Calculated properties

Formula; Symmetry; Case; Functional; Remark; Defect formation energy [eV]
TiTaSiGe; Pmm2; neutral Si vacancy (8-fold site), 32-atom cell, from the pure elements; PBE; doubtful: it includes the strain energy of another functional's geometry; 1.85
Zr2TiPtSi4; Pm; neutral Pt-on-Si antisite (next to 2 Pt, 3 Si, 1 Ti and 4 Zr), 32-atom cell, from the pure elements; r²SCAN; -; -0.89
trigonal Al1 In1 N3 Sc1; P3m1, trigonal; neutral H interstitial, 24 atoms per supercell, pure elements as reference; PBE; -; 2.04
tetragonal Al2 Co1 Rh1; P4/mmm, tetragonal; neutral Co vacancy, 32 atoms per supercell, pure elements as reference; PET-OMat-S (machine-learned potential); -; 1.18